First-principles data

HISS gives tetragonal PdTa [P4/nmm, #129] (+3% biaxial strain in the (001) plane, other dimensions held) a density of states N(E) averaged over approximately EF ± 0.2 eV of 0.345 states/eV per atom, an average band velocity magnitude at EF of 6.287 10⁵ m/s, an E(ε) − E(0) of 45.11 meV per atom and an average in-plane stress (σxx + σyy)/2 (tensile > 0) of 13.82 GPa.